Calculated properties

* In3Sn2 (Fmmm), +2.4% biaxial strain in the (001) plane: LDA average DOS within approximately ±0.2 eV of the Fermi level 0.494 states/eV per atom, average in-plane stress (σ_xx + σ_yy)/2 (tensile > 0) 0.492 GPa
* Cu2ZrN2 (P-3m1, trigonal): revPBE (remark: doubtful) average DOS within approximately ±0.2 eV of the Fermi level 0.025 states/eV per atom
* CoNiIn (P3m1, trigonal), (0001) plane strained biaxially by +3%: PBEsol average DOS within approximately ±0.2 eV of the Fermi level 1.115 states/eV per atom, spin polarisation near the Fermi level -51.20 %, largest single-site spin moment (m_max) 1.078 Bohr magnetons, strain energy 22.83 meV per atom, average in-plane stress (σ_xx + σ_yy)/2 (tensile > 0) 8.857 GPa
* lanthanum iron oxide (R-3c, rhombohedral), pressurized to 12 GPa: PBE average DOS within approximately ±0.2 eV of the Fermi level 0.517 states/eV per atom, spin polarisation near the Fermi level -66.33 %, largest single-site spin moment (m_max) 2.313 Bohr magnetons [experiment: LaFeO3 (Pnma) at ambient pressure: ordered moment 4.6 μB (for Fe)]
* SnMo2Te6 (P-3m1, trigonal): rev-vdW-DF2 (remark: doubtful: the average over energy may be far from the value at the Fermi level itself, and can even change the other way) average DOS within approximately ±0.2 eV of the Fermi level 0.619 states/eV per atom
* CeAu4Si2 (Cmmm), +3% biaxial strain in the (100) plane: r2SCAN (remark: doubtful) average DOS within approximately ±0.2 eV of the Fermi level 0.370 states/eV per atom, spin polarisation near the Fermi level 16.06 %
* cubic vanadium(IV) carbide, +1.6% biaxial (001) strain at constant perpendicular cell length: PBE average DOS within approximately ±0.2 eV of the Fermi level 0.603 states/eV per atom, average Fermi velocity 4.427 10⁵ m/s, strain energy 10.85 meV per atom, average in-plane stress (σ_xx + σ_yy)/2 (tensile > 0) 11.20 GPa
* hafnium(III) nitride (Fm-3m, cubic), fixed TiN cell: BLYP average DOS within approximately ±0.2 eV of the Fermi level 0.258 states/eV per atom, average Fermi velocity 12.30 10⁵ m/s